{"compound": "Ba2MgMoO6", "space_group": "Fm-3m", "method": "DFT-r2SCAN", "median energy of the optical transitions [eV]": 8.170}
{"compound": "orthorhombic AgHg₃Nb₆", "space_group": "Amm2", "method": "DFT-r2SCAN", "volume [Å³/atom]": 19}
{"compound": "orthorhombic AgCu₅Ni₂", "space_group": "Pmm2", "system": "-3% uniaxial strain along [100]", "method": "TASK", "density of states within about 0.2 eV of the Fermi level [states/eV per atom]": 0.440}
{"compound": "Sc2AlCo3", "space_group": "R-3m", "method": "SevenNet-l3i5 (machine-learned potential)", "shear modulus (Hill average) [GPa]": 36.84, "Young's modulus (Hill average) [GPa]": 100.8, "elastic constant C11 [GPa]": 198.3, "elastic constant C12 [GPa]": 102.3, "elastic constant C13 [GPa]": 93.15, "elastic constant C33 [GPa]": 175.1}
{"compound": "rhombohedral S₆Sn₂Ta", "space_group": "R3̄", "system": "+2.25% shear strain between [11-20] and [0001]", "method": "rMGGAC", "density of states within about 0.2 eV of the Fermi level [states/eV per atom]": 0.234}
{"compound": "trigonal NaSb₂Te₄", "space_group": "P3m1", "method": "rev-vdW-DF2", "formation energy [eV/atom]": -0.1}
{"compound": "rhombohedral CuScSe₂", "space_group": "R3̄m", "method": "HSE03", "mean electron effective mass [m_e]": 0.70}
{"compound": "cubic KO₆SnTa₂", "space_group": "Fm3̄m", "method": "MACE-MPA-0 (machine-learned potential)", "volume [Å³/atom]": 13}
{"compound": "RhPt5Ag4", "space_group": "P4/mmm", "method": "SOGGA", "remark": "doubtful: it includes the strain energy of another functional's geometry", "formation energy [eV/atom]": 0.1}
{"compound": "monoclinic InNi₃Sn₃", "space_group": "Cm", "method": "PET-OMat-S (machine-learned potential)", "shear modulus (Hill average) [GPa]": 43.78, "Young's modulus (Hill average) [GPa]": 114.2, "Poisson's ratio (Hill average)": 0.304, "longitudinal speed of sound in a polycrystal [km/s]": 4.285, "transverse speed of sound in a polycrystal [km/s]": 2.275, "elastic Debye temperature [K]": 288.0}
{"compound": "anti-Ruddlesden–Popper Bi₂Ca₄O", "system": "+1.2% shear strain between [001] and [100]", "method": "vdW-DF-C09", "hole mass (harmonic mean over directions) [m_e]": 0.182, "energy relative to the unstrained cell [meV/atom]": 0.289, "shear stress [GPa]": 0.291}
{"compound": "orthorhombic Hg₃PbS₂Se₂", "space_group": "Fmm2", "method": "PET-OMat-S (machine-learned potential)", "shear modulus (Hill average) [GPa]": 6.99, "Young's modulus (Hill average) [GPa]": 19.83, "Poisson's ratio (Hill average)": 0.417, "longitudinal speed of sound in a polycrystal [km/s]": 2.670, "transverse speed of sound in a polycrystal [km/s]": 1.006, "elastic Debye temperature [K]": 108.2}
{"compound": "Ti3VO8", "space_group": "C222", "system": "-2.25% biaxial strain in the (100) plane", "method": "DFT-PBEsol", "net magnetic moment [μB/atom]": 0.1}
{"compound": "SnSi4C5", "space_group": "Cm", "method": "DFT-r2SCAN", "hole mass (harmonic mean over directions) [m_e]": 0.615}
{"compound": "Cd4MnPd5", "space_group": "P4/mmm", "system": "spins alternating (001) planes", "method": "DFT-HSE06", "computed band gap [eV]": 0.0}
{"compound": "trigonal Se₃Y₂", "space_group": "P3̄m1", "method": "DFT (LDA)", "onset of strong absorption (10 per μm) [eV]": 2.088, "reflectance at 589 nm [%]": 34.36, "refractive index at 589 nm": 3.766, "extinction coefficient at 589 nm": 0.484, "refractive index at 193 nm": 1.686, "extinction coefficient at 193 nm": 2.266}
{"compound": "tetragonal AlCo₄Mo₂Ta", "space_group": "P4̄m2", "method": "DFT-PBEsol", "remark": "doubtful: the average over energy may be far from the value at the Fermi level itself, and can even change the other way", "density of states within about 0.2 eV of the Fermi level [states/eV per atom]": 0.490}
{"compound": "orthorhombic Ba₄CuMnSi₆", "space_group": "Fmm2", "method": "DFT-HSE06", "remark": "not the ground state", "computed band gap [eV]": 0.0}
{"compound": "monoclinic Ge₄Si₇Sn", "space_group": "Cm", "system": "-2% biaxial strain in the (010) plane", "method": "PET-OMat-S (machine-learned potential)", "energy relative to the unstrained cell [meV/atom]": 9.276, "mean in-plane stress, positive in tension [GPa]": -3.324}
{"compound": "monoclinic Br₃C₆F₃", "space_group": "C2/c", "method": "DFT (LDA)", "mean electron effective mass [m_e]": 0.85}
{"compound": "Tl2Al2Se3S", "space_group": "Pm", "method": "DFT-PBEsol", "computed band gap [eV]": 1.7}
{"compound": "hexagonal MgMn₅Se₆", "space_group": "P6̄2m", "method": "vdW-DF-cx", "volume [Å³/atom]": 24}
{"compound": "Pd3C", "space_group": "P6322", "method": "DFT-PBEsol", "remark": "doubtful: two programs disagree under PBEsol", "refractive index at 589 nm": 2.574, "refractive index at 193 nm": 1.540}
{"compound": "cubic CaLi", "space_group": "Pm3̄m", "method": "DFT-PBEsol", "formation energy [eV/atom]": 0.0}
{"compound": "Ca2ZnO3", "space_group": "Immm", "method": "DFT-PBEsol", "lowest optical phonon at the zone centre (negative if imaginary) [cm⁻¹]": -119.8, "mean electronic relative permittivity": 4.376, "long-wavelength refractive index (mean over directions)": 2.092}
{"compound": "tetragonal S₃Sr", "space_group": "P4̄2₁m", "method": "vdW-DF3-opt2", "bulk modulus [GPa]": 46}
{"compound": "tetragonal Fe₆Ga₂N", "space_group": "P4/mmm", "system": "+1.6% biaxial strain in the (001) plane", "method": "PBEsol+DMFT", "largest lasting moment of a d shell in the paramagnet [μB]": 1.657, "largest instantaneous moment of a d shell [μB]": 2.260}
{"compound": "MgSc2GeO6", "space_group": "R3", "method": "DFT-r2SCAN", "formation energy [eV/atom]": -3.1}
{"compound": "trigonal Te₁₀Ti₄Zr", "space_group": "P3̄m1", "method": "r2SCAN+D3(BJ)", "density [g/cm³]": 6.238, "mean distance to the nearest neighbour [Å]": 2.790, "lattice constant a [Å]": 3.822, "lattice constant c [Å]": 32.79, "mean distance from the Te site to its 3 nearest neighbours [Å]": 2.790}
{"compound": "KCrTeO6", "space_group": "P312", "system": "at 5 GPa", "method": "DFT-HSE06", "net magnetic moment [μB/atom]": 0.1}
{"compound": "triclinic HgSeTe₄Zn₄", "space_group": "P1", "method": "MGGAC", "mean electron effective mass [m_e]": 0.15}
{"compound": "trigonal As₂LaNa₃", "space_group": "P3̄m1", "method": "RPA@r2SCAN", "formation energy [eV/atom]": -0.9}